Within hybrid DFT (HSE06), CaMgMnBi$_{2}$ intermetallic (P-3m1, no. 164) is found to have a net magnetization of 0.00 μB per atom.
PbBiO$_{2}$I (lead bismuth oxyiodide) (Cmcm, no. 63) was studied in DFT (PBE), where its net magnetization equals 0.00 μB per atom.
Within DFT (r2SCAN), VCrSi$_{4}$ (vanadium chromium silicide) (P4/mmm, no. 123) is found to have a net magnetization of 0.00 μB per atom.
Within DFT (r2SCAN), Ce3Ni6Al14Ge6 (P-3m1) (remark: the magnetic order is undecided) is found to have a net magnetization of 0.03 μB per atom.
CsZrCl$_{3}$ (cesium zirconium chloride) (P-6m2, no. 187) was studied in DFT (r2SCAN), where its net magnetization equals 0.00 μB per atom.
Within DFT (PBE), BGa2NdRu2 (P4/mmm, no. 123) (remark: 4f moments left out) is found to have a net magnetization of 0.00 μB per atom.
Within hybrid DFT (HSE06), CsGeICl$_{2}$ (Cm, no. 8) is found to have a net magnetization of 0.00 μB per atom.
Within HSEsol, K2BrCl (Cmc21) is found to have a net magnetization of 0.00 μB per atom.
Within DFT (r2SCAN), Fe$_{6}$CuInH$_{2}$ (iron copper indium hydride) (Fm-3m, no. 225) is found to have a net magnetization of 1.52 μB per atom.
Within HSEsol, Ga$_{2}$S$_{3}$ (gallium sesquisulfide) (P6$_{1}$22, no. 178) is found to have a net magnetization of 0.00 μB per atom.
CrMn2C2 (Pnma) was studied in DFT (PBE), where its net magnetization equals 0.00 μB per atom.
YFe(BO$_{3}$)$_{2}$ (R-3, no. 148) was studied in DFT (PBE), where its net magnetization equals 0.00 μB per atom.
Na3LiRe4O16 (P1) was studied in hybrid DFT (HSE06), where its net magnetization equals 0.00 μB per atom.
BaCuScTe$_{2}$S (Cmcm, no. 63) was studied in DFT (r2SCAN), where its net magnetization equals 0.00 μB per atom.
Within DFT (r2SCAN), Ca3RuAg (Im-3) is found to have a net magnetization of 0.00 μB per atom.
Ce$_{3}$Co$_{2}$B$_{2}$N$_{3}$ (I4/mmm, no. 139) was studied in DFT (r2SCAN), where its net magnetization equals 0.21 μB per atom.
LiNiF$_{3}$ (lithium nickel fluoride) (P1, no. 1) was studied in r2SCAN+rVV10, where its net magnetization equals 0.00 μB per atom.
Ag2SrO2 (I41/amd) was studied in DFT (r2SCAN), where its net magnetization equals 0.00 μB per atom.
AcI3 (Cmcm) was studied in r2SCAN+D4, where its net magnetization equals 0.00 μB per atom.
Within DFT (r2SCAN), LaPdAuInSn (P4/nmm, no. 129) is found to have a net magnetization of 0.00 μB per atom.
Within DFT (PBE), Ca$_{2}$Al$_{2}$O$_{5}$ (dicalcium aluminate) (Ima2, no. 46) is found to have a net magnetization of 0.00 μB per atom.
Within DFT (r2SCAN), Ba$_{3}$UO$_{6}$ (barium uranium oxide) (Fm-3m, no. 225) is found to have a net magnetization of 0.00 μB per atom.
LiInSn$_{2}$ intermetallic (P4$_{3}$2$_{1}$2, no. 96) was studied in DFT (r2SCAN), where its net magnetization equals 0.00 μB per atom.
Within HSEsol, TlAlSi$_{2}$Te$_{6}$ (C2, no. 5) is found to have a net magnetization of 0.00 μB per atom.
Within r2SCAN+rVV10, MgFeO$_{2}$(OH) (P3m1, no. 156) is found to have a net magnetization of 0.00 μB per atom.
SmRhIn$_{2}$ intermetallic (Cmcm, no. 63) was studied in DFT (PBE) (remark: 4f moments left out), where its net magnetization equals 0.00 μB per atom.
Tl$_{2}$CuPdCl$_{6}$ (thallium copper palladium chloride) (P2$_{1}$, no. 4) was studied in r2SCAN+rVV10 (remark: the magnetic order is undecided), where its net magnetization equals 0.10 μB per atom.
Within DFT (r2SCAN), LaCu$_{3}$Rh$_{4}$O$_{12}$ (lanthanum copper rhodium oxide) (Im-3, no. 204) is found to have a net magnetization of 0.00 μB per atom.
Within DFT (r2SCAN), FePd$_{5}$H (iron palladium hydride) (Cm, no. 8) is found to have a net magnetization of 0.66 μB per atom.
K$_{2}$NiSb$_{2}$ (potassium nickel antimonide) (Cmmm, no. 65) was studied in DFT (r2SCAN), where its net magnetization equals 0.00 μB per atom.
Within DFT (PBE), Rb$_{2}$NiAs$_{2}$ (rubidium nickel arsenide) (Cmcm, no. 63) is found to have a net magnetization of 0.00 μB per atom.
Cs$_{2}$CaF$_{4}$ (cesium calcium fluoride) (I4/mmm, no. 139) was studied in DFT (r2SCAN), where its net magnetization equals 0.00 μB per atom.